Computed values

| crystal | space group | system | theory | remark | local spin population from Voronoi analysis [electrons] |
|---|---|---|---|---|---|
| diamond cubic silicon | Fd3̄m | Se_Si–V_Si, charge +1, spin 1/2, about Cs symmetry, nucleus: Si with 4 Si at 2.35 to 2.36 Å, 5.89 Å from the atom with the most spin | PBEsol on HSE06 geometries | - | 0.014 |
| germanium-I | - | V_Ge, at the measured lattice, charge -3, spin 1/2, about C1 symmetry, nucleus: Ge with 4 Ge at 2.46 to 2.52 Å, 5.63 Å from the atom with the most spin | r2SCAN on HSE06 geometries | probably depends on the cell's size; sensitive to the k-mesh | 0.017 |